Compound	Symmetry	Case	Method	Vertical distance above the unrelaxed step edge [Å]	Δx from the unrelaxed step edge (+x towards the lower terrace) [Å]	Nearest O–W separation [Å]
W	Im-3m	adsorbed atomic O on the (110) surface, unreconstructed, with the step along [1-11], on the vicinal (5 4 -1) surface with terraces 11.6 Å wide, one O per 8.2 Å of step, with O at the step, bonded to 2 W of the step's edge and 1 W of the terrace	GGA-PBEsol	1.10	-0.83	2.02